formula; symmetry; theory; result
MnCoSr2O5; No. 26; DFT (r2SCAN); magnetic moment per atom 0.00 Bohr magnetons per atom
K3Sc3Zr2O10; C2/m; r2SCAN+rVV10; ΔHf -3.30 eV atom⁻¹